First-principles data

an O vacancy near the interface of monoclinic ZrO2(001) on amorphous SiO2, 6.2 Å into the amorphous SiO2 from interface 2, at a site bonded to 2 Si by HISS (remark: one site in one model; a metastable level in HSE06; includes a wider rearrangement of the stack; not converged with the cell's size; the same calculation in HSE06 missed its lab check) -> +2/+1 transition energy with respect to the valence-band top of monoclinic ZrO₂ 3.89 eV
non-crystalline In–Ga–Zn oxide with [In]:[Ga]:[Zn] = 2:1:3, In atom (with a share of the trapped electrons; neighbours O at 2.25, 2.27, 2.31, 2.36 and 2.41 Å; nearest metal Zn at 3.03 Å; 1.91 Å from the defect) at an O vacancy (charge 0; the missing O was bonded to 3 In; nearest metals In at 1.9 Å, In at 2.0 Å, In at 2.6 Å, Ga at 2.7 Å and Ga at 3.2 Å) by HSE06 ΔSCF on r2SCAN geometries (remark: not checked against measurements; a learned potential made the glass) -> core-electron binding energy shift ΔCEBE of In 3d from the In mean in the defect-free film -0.44 eV
interstitial H at the Σ3 (111)[1-10] symmetric tilt grain boundary in diamond-cubic Si, most stable site, charge 0, one solute atom per 1.16 nm² by r2SCAN meta-GGA -> nearest Si neighbor distance of the H solute 1.59 Å, Hirshfeld-partitioned magnetic moment of solute H 0.00 μ_B, H solute Voronoi volume 18.4 Å3
monoclinic HfO2 (space group P21/c), Al on Hf's site next to Ca on Hf's site, charge -3, atom: O with 1 Al at 1.82 Å, 1 Hf at 2.01 Å and 1 Ca at 2.31 Å, 1.8 Å from the defect by HSE06 ΔSCF on r2SCAN geometries (remark: such values missed their lab check) -> ΔE_B(O 1s) relative to the same site in the perfect lattice -1.49 eV, O 1s core-level binding energy shift relative to the average over O sites in the perfect crystal -1.75 eV
the reaction Hf(N(CH3)2)2(Cp)* → Hf(N(CH3)2)(Cp)* + N(CH3)2* on Si-terminated HfSi(210) (axes b < c < a) by optB88-vdW//rev-vdW-DF2 (remark: the same calculation in rev-vdW-DF2 missed its lab check) -> activation barrier relative to the adsorbed reactant 1.05 eV
gallium(III) nitride (GaN), Au interstitial defect, charge 0, spin 1/2, about C1 symmetry, nucleus: N with 4 Ga at 1.90 to 1.96 Å, 1.9 Å from the atom with the most spin by r2SCAN on HSE06 geometries -> ¹⁴N nuclear quadrupole coupling constant -1.19 MHz, net spin within the atom's Voronoi cell 0.071 electrons
the third intermediate in the aqueous cleavage of the Si-N bond of Si(NHSiH3)(NH2)2-NHSiH3 (a cluster model of silicon nitride) by H3PO4 with H3O⁺, 3 further explicit waters, etchant at 1 mol/L, its parts already together, associative path; at this point: adduct by B3LYP-D4/C-PCM -> r(Si–N_leaving) 1.968 Å, internuclear separation R(Si–O) of the new bond 1.694 Å, angle between the newly bound group and the leaving group at the reaction center 87 degrees
Ge_Si close to the SiO₂–Si₃N₄ interface, 0.9 Å into the amorphous SiO2 from interface 2, at a site bonded to 1 N + 3 O by HSE06 hybrid DFT (remark: one site in one model) -> spin-only total magnetic moment of the supercell, charge state -2 0.00 μ_B, shortest bond length of the Ge atom, to O, charge state -2 1.877 Å, IAO charge of the Ge atom, charge state -2 0.71 e
Ge4SeS3 (space group P-1), interstitial P, an ordered alloy, with the pure elements as reservoirs by r2SCAN+rVV10 with HSE06 band edges (remark: a lower state may be missing; not checked against measurements) -> defect formation energy with E_F halfway between the VBM and CBM 1.15 eV, energetically most favorable charge state, Fermi level halfway between VBM and CBM -1 e
clean β-Mo₂N (001) surface, ordered monolayer of the thiol C12H26S (R-SH → RS* + ½ H2, R = dodecyl), 5.54 molecules per nm², 1 per cell by rev-vdW-DF2 (remark: r2SCAN+rVV10's magnetism here may be an artefact) -> number of gauche defects in the chains 0 per cell, average number of bonds to the surface 2 per molecule, average adsorbate–substrate bond length d(S–Mo) 2.53 Å
amorphous Ga-Zn oxide (Ga:Zn = 5:1), O atom (neighbours Ga at 1.82 Å (which has 4 O), Ga at 1.96 Å (4 O), Zn at 2.07 Å (6 O)), defect-free, quenched sample 6, 1 eV broadening, energy scale calibrated to ZnO's measured peak by LAK with a full core hole on r2SCAN geometries (remark: not checked against measurements; a learned potential made the glass) -> O K-edge XAS peak cross-section (1st of 2 peaks) 1.06 Mb, maximum cross-section σ_max of O K-edge absorption peak 2 of 2 0.49 Mb
amorphous In-Ga-Zn oxide (In:Ga:Zn = 10:1:1), O atom (bonded to 4 In; 3.54 Å from the defect) at an O vacancy holding two H (charge +2; as one H on metal and a hydroxyl; the missing O was bonded to 2 In and 1 Ga; nearest metals Ga at 1.8 Å, In at 2.0 Å, In at 2.3 Å, In at 3.2 Å and In at 3.5 Å) by r2SCAN meta-GGA (remark: not checked against measurements; a learned potential made the glass; without the cell's charged background, about 0.2 eV higher per unit of positive charge; with the core hole its sign may differ) -> initial-state O 1s core-level shift (CLS) from the mean O binding energy in the defect-free film 0.30 eV, initial-state O 1s core-level binding energy shift relative to the same atom in the defect-free structure 0.08 eV
β-Si₃N₄(0001) functionalized with 6.0 NH₂ and 6.0 NH per square nanometer, reaction N-H* + Cu(hfac)(vtms) → N-Cu(vtms)* + Hhfac (first ligand exchange; vtms = vinyltrimethylsilane), 1.50 nm² cell by RPBE//r2SCAN+rVV10 (remark: r2SCAN+rVV10 missed its lab check on barriers; the saddle may be that of another motion) -> E(TS) − E(adsorbed reactants) 1.78 eV, E(TS) − E(separated reactants) 2.34 eV, reverse barrier height measured from the adsorbed product state 0.32 eV, overall activation energy (maximum energy increase from any state to any later state, including desorption) 2.34 eV
4H-carborundum, Si on the C site next to an O interstitial defect, on the quasi-cubic site of C, net spin 0 μB at charge +2 and 1 μB at charge +1, in a metastable form at charge +2 by DD-r2SCAN (remark: one charge is never the lowest (negative U)) -> (2+/1+) double donor level above the valence band 1.51 eV, (2+/1+) double donor level below the conduction band 1.99 eV
Ce-doped rocksalt Zn₀.₆₇Mg₀.₃₃O with Ce on 4.17% of cation sites and charge-compensating cation vacancies on 4.17%, stress-free, one quasi-random Zn28Mg16Ce2O48 cell by r2SCAN+rVV10 (remark: not checked against measurements) -> unit-cell dimension a 4.276 Å
Zn_In with added H near the a-HfO₂/a-In₂O₃ interface, 3.1 Å into the amorphous In2O3 from interface 1 by HISS (remark: one site in one model; includes a wider rearrangement of the stack; not checked against measurements) -> passivation energy with respect to molecular H₂ for E_F at midgap of amorphous In₂O₃ (exothermic < 0) -3.05 eV
HiPr-amd adsorbed on Al-terminated NiAl(100), HiPr-amd: N,N'-diisopropylacetamidine by rev-vdW-DF2 (remark: this method missed its lab check on binding energies) -> G_ads (harmonic), 10 Pa, 200 °C -1.11 eV, G_ads (harmonic), 10 Pa, 300 °C -0.77 eV, G_ads (harmonic), 10 Pa, 400 °C -0.43 eV
single W adatom on Mo-substituted Ta(110) (Mo in 1/4 of the top layer) by GGA-PBEsol (remark: the same calculation in r2SCAN+rVV10 missed its lab check on metal adatoms; the added element's arrangement is assumed) -> adsorption energy relative to the free atom (negative = bound) -7.476 eV
vitreous Ta₂O₅, reaction Ta-O + CH3OH → Ta-OCH3 + H-O of one molecule with one Ta-O bond, at one 1.9 Å bond picked for a low transition state, with the attacked Ta bonded to 6 O, and the leaving O to 2 Ta at an angle of 130° to the bond by rev-vdW-DF2 on r2SCAN+rVV10 geometries (remark: the same calculation in r2SCAN+rVV10 missed its lab check on reaction energies; a learned potential made the glass; other bonds change too; the search is unsure in glasses with a metal; the attacked bond doesn't fully break) -> energy of reaction from the separated gas molecule and glass, negative when energetically favored -0.38 eV
non-crystalline In–Ga–Zn oxide with [In]:[Ga]:[Zn] = 2:3:1, Ga atom (bonded to 4 O; 3.43 Å from the defect) at an O vacancy holding one H (charge +1; as H on metal; the missing O was bonded to 2 In and 2 Ga; nearest metals Ga at 1.9 Å, Ga at 2.4 Å, In at 2.4 Å, In at 2.8 Å and In at 3.4 Å) by r2SCAN meta-GGA (remark: such values missed their lab check; a learned potential made the glass) -> C_Q (e²qQ/h) of ⁷¹Ga 11.6 MHz, asymmetry η_Q of the quadrupole coupling tensor 0.85
PH₃ adsorption on SH- and H-covered Ge(100)-2×1, one SH and one H per dimer, all SH on the same side of the row, coverage 0.78 per nm², intact by r2SCAN+rVV10 (remark: not checked against measurements) -> binding energy to the surface (negative if bound) -0.23 eV
an O vacancy near the interface of Al2O3 on Ge(001), 6.0 Å into the amorphous Al2O3 from interface 1, the upper (001) face of Ge against Al2O3, at a site bonded to 3 Al, Fermi level at the VBM of Ge, against O2 molecules by HSE06 hybrid DFT (remark: one site in one model; includes a wider rearrangement of the stack; not converged with the cell's size; a lower structure may be missing; not checked against measurements) -> formation energy (q = +2) 1.69 eV
corundum-type gallia, Mg-on-Ga substitution, charge +1, no free-carrier scattering, 1e20 defects/cm³ by PBEsol (partly with r2SCAN force constants) + T-matrix and Boltzmann transport (remark: the same calculation in r2SCAN missed its lab check on dopants that give free carriers) -> mode-averaged phonon scattering rate at 1.5 THz due solely to defect-induced mass disorder 0.11 ns⁻¹, mode-averaged phonon scattering rate at 2 THz due solely to defect-induced mass disorder 0.36 ns⁻¹, mode-averaged phonon scattering rate at 3 THz due solely to defect-induced mass disorder 2.0 ns⁻¹, mode-averaged phonon scattering rate at 4 THz due solely to defect-induced mass disorder 10 ns⁻¹, mode-averaged phonon scattering rate at 6 THz due solely to defect-induced mass disorder 36 ns⁻¹, mode-averaged phonon scattering rate at 8 THz due solely to defect-induced mass disorder 42 ns⁻¹
aluminium nitride (AlN), Cd-on-Al substitution, charge +1, spin 1, about C1 symmetry, nucleus: Al with 4 N at 1.88 to 1.89 Å, 3.81 Å from the atom with the most spin by DD-PBE0 on HSE06 geometries -> ²⁷Al quadrupolar coupling constant -2.93 MHz, net spin within the atom's Voronoi cell 0.002 electrons
bixbyite In2O3 (space group Ia-3), Mg on In's site next to Zr on In's site, charge 0, on the In site with 6 O at 2.18 Å and the In site with 6 O at 2.13 to 2.23 Å by r2SCAN meta-GGA -> mean Bader charge per atom for 2 O atoms lying 3.5 Å from the defect center -1.33 e, Bader charge of one O atom 3.7 Å from the defect center -1.33 e, mean Bader charge per atom for 2 In atoms lying 4.3 Å from the defect center 1.92 e, Bader charge of one In atom 4.9 Å from the defect center 1.93 e
a shorted capacitor of polar (Pca21) Hf0.5Zr0.5O2 (001) between RuAl(110) electrodes, 8 cation planes thick, ordered alloy, CsCl-type RuAl strained to fit the film, abrupt single-domain model, polarization counted from cubic fluorite, with 1/2 O removed and 1/2 F added for each outermost cation at its top interface, polarized toward the top interface by PBEsol with a finer k-mesh on r2SCAN+rVV10 geometries (remark: the same calculation in HSE06 missed its lab check) -> electron barrier height for polarization directed away from the interface 1.44 eV, Φ_n (P pointing toward the interface) 1.97 eV, hole Schottky barrier height with polarization pointing away from the interface 2.61 eV, hole barrier height for polarization directed toward the interface 2.08 eV
amorphous In-Ga oxide (In:Ga = 1:5), Ga atom (with a share of the trapped electrons; neighbours O at 1.89, 1.91 and 1.94 Å; nearest metal Ga at 2.41 Å; 4.45 Å from the defect) at interstitial H (charge -1; as a hydroxyl; nearest metals Ga at 2.3 Å, Ga at 2.5 Å, Ga at 2.6 Å, Ga at 2.7 Å and Ga at 2.7 Å) by LAK on r2SCAN geometries (remark: such values missed their lab check; a learned potential made the glass; metals trap two of the electrons, and in HSE06 such forms are almost never as stable as charge +1; includes a lasting rearrangement of the glass) -> C_Q (e²qQ/h) of ⁷¹Ga -13.7 MHz, asymmetry η_Q of the quadrupole coupling tensor 0.49
reaction Mo((CH3)3CN)(N(CH3)2)* → Mo(N(CH3)2)* + (CH3)3CN* on Mo/Si-terminated tetragonal MoSi2(110) by RPBE//rev-vdW-DF2 (remark: no saddle, and the path may rise further) -> E_max(proposed path) − E(adsorbed reactant) 1.25 eV
clean Mo(110), band of the antisymmetric Mo-O stretch of O bonded to three Mo (the higher in wavenumber of 2 such; one mode per cell) at the reacting site after the step OH* → O* + H* (earlier: OH is adsorbed alone), 1.1 nm² cell by GGA-PBEsol (remark: the product may have lower forms) -> average length of the stretching bonds 2.042 Å
bare wz-ZnO(10-10) slab, etch step *ZnCl + HCl(g) → *ZnCl-Cl + H (on 1 O), where Cl is shared with Zn (HCl splitting its H-Cl bond; once the site has reacted with 1 HCl), 1.34 nm² cell by HSE06-D3(BJ)//r2SCAN+rVV10 -> calculated thin-slab bandgap (before the etch step, surface states included) 2.54 eV, energy of the highest occupied state of the initial slab, referenced to vacuum -6.87 eV, slab conduction band minimum (CBM) including surface states, relative to vacuum, before reaction -4.33 eV, calculated E_gap (thin slab, incl. surface states, products adsorbed) 2.55 eV
a free-standing (111) film of 5 cation layers cut from monoclinic (P21/c) Hf0.5Zr0.5O2, Hf and Zr in alternate planes, with 1 × (3 O replaced by 2 N) on each face per 49 Å² cell by one-shot HSE06 on r2SCAN+rVV10 orbitals and geometries (remark: not checked against measurements; the k-mesh can miss a band edge) -> electron affinity of the surface with the higher vacuum level 1.89 eV
the gas-phase ligand exchange Cu(dmap)2 + SiH2I2 → Cu(dmap)I + SiH2IOCH(CH2N(CH3)2)(CH3), dmap: 1-dimethylamino-2-propoxide by transition-state theory with Eckart tunneling on ωB97M-V//ωB97X-D3(BJ) (remark: not checked against measurements; part of the path wasn't followed, so the barrier may be higher; overstated, as the saddle lies below the reactants) -> log₁₀[k_∞(100 °C)/(cm³ molec⁻¹ s⁻¹)] -9.8, log₁₀[k_∞(200 °C)/(cm³ molec⁻¹ s⁻¹)] -10.6, log₁₀[k_∞(300 °C)/(cm³ molec⁻¹ s⁻¹)] -11.6, log₁₀[k_∞(400 °C)/(cm³ molec⁻¹ s⁻¹)] -12.3